| formula | space group | case | method | remark | result |
|---|---|---|---|---|---|
| TiSi2 | Fddd | randomly placed Cl atoms on Si sites, 6.2 per 100 lattice sites, or 9% of the Si sites | PBEsol | - | crystal density 4.16 g/cm3; ΔV/V_0 vs. the defect-free crystal with equal site count (uncertainty ≥ 0.5 percentage points) 1.7 % |
| Al | Fm-3m, #225 | random distribution of S on the Al sublattice, concentration of 5.8 per 100 host sites | PBEsol | many defects may have changed form on relaxing | crystal density 2.74 g/cm3; ΔV/V_0 vs. the defect-free crystal with equal site count (uncertainty ≥ 0.5 percentage points) 2.0 % |
| solid Fe(tBu-dad)2 | - | molecular solid, orthorhombic Pnma, 4 formula units per unit cell | rev-vdW-DF2 | - | calculated density 1.189 g/cm3; shortest of the three unit-cell edge lengths 9.122 Å; intermediate lattice parameter 13.420 Å; length of the longest crystallographic axis 17.905 Å |
| solid C19H46N3SbSi3 (SMILES CC(C)(C)[N]1[Sb]2[N](C(C)(C)C)[Si](C)(C)C([Si]1(C)C)[Si](C)(C)[N]2C(C)(C)C) | - | molecular crystal, space group P21/c, 4 formula units per primitive cell | rev-vdW-DF2 | - | calculated density 1.365 g/cm3; lattice parameter (unique axis) 10.814 Å |
| Ru54Si36N10 as a non-crystalline solid | - | quenched from the melt | PBEsol | a learned potential made the glass | volumetric mass density 8.51 g/cm3 |
| amorphous W39Si23N38 | - | - | r2SCAN | not checked against measurements; a learned potential made the glass | density 10.99 g/cm³; rough bulk modulus 190 GPa |
| W30Si45N25 as a non-crystalline solid | - | quenched from the melt | PBEsol | not fully relaxed; a learned potential made the glass | volumetric mass density 8.84 g/cm3 |
| solid Hf(C15H28N3)(NMe2)3 (C15H28N3 has SMILES CN(C)C(=NC1CCCCC1)[N-]C1CCCCC1) | - | hypothetical molecular crystal built by substitution into the Ti analogue's structure, P21/c, 4 f.u. per primitive cell | rev-vdW-DF2 | - | calculated density 1.498 g/cm3; lattice parameter (unique axis) 11.126 Å |
| Ir | Fm-3m | randomly placed Sn atoms on Ir sites, 2.9 per 100 lattice sites | PBEsol | - | crystal density 22.2 g/cm3; ΔV/V_0 vs. the defect-free crystal with equal site count (uncertainty ≥ 0.5 percentage points) 1.0 % |
| Cu | Fm-3m, #225 | random distribution of Ti on the Cu sublattice, concentration of 12.0 per 100 host sites | PBEsol | - | crystal density 8.60 g/cm3; ΔV/V_0 vs. the defect-free crystal with equal site count (uncertainty ≥ 0.5 percentage points) 5.7 % |
| tetragonal (P42/nmc) Hf0.25Zr0.75O2 with Sr on 6.25% of the cation sites and compensating vacancies on 3.12% of the O sites | - | stress-free, one quasi-random Zr23Hf7Sr2O62 cell | r2SCAN+rVV10 | the tetragonal cell is distorted, and is tetragonal only on average; nearer to cubic than to tetragonal | crystal density 6.914 g/cm3; ω_eff of the polar phonons 253 cm^-1 |
| solid Mg(C11H25N2Si)2 (C11H25N2Si has SMILES CC(C)[N-][Si](C)(C)CN1CCCCC1) | - | molecular crystal, space group P21/c, 4 formula units per primitive cell | rev-vdW-DF2 | - | calculated density 1.114 g/cm3; lattice parameter (unique axis) 10.420 Å |
| NiAl | Pm-3m, #221 | random distribution of Sb on the Al sublattice, Al-site fraction 6%, overall site fraction 2.8/100 | PBEsol | - | crystal density 6.33 g/cm3; ΔV/V_0 vs. the defect-free crystal with equal site count (uncertainty ≥ 0.5 percentage points) 2.3 % |
| solid Zr(C9H15N2Si)4 (C9H15N2Si has SMILES Cc1cc[n-]c(=N[Si](C)(C)C)c1) | - | P-1 phase, molecular solid, 4 formula units in each primitive cell | rev-vdW-DF2 | - | calculated density 1.261 g/cm3 |
| solid Fe(C20H28) (C20H28 has SMILES CC(C)(C)C([c-]1cccc1)C([c-]1cccc1)C(C)(C)C) | - | molecular crystal, space group Pbca, 8 formula units per primitive cell | rev-vdW-DF2 | - | calculated density 1.364 g/cm3; shortest of the three unit-cell edge lengths 8.530 Å; intermediate lattice parameter 15.269 Å; length of the longest crystallographic axis 24.252 Å |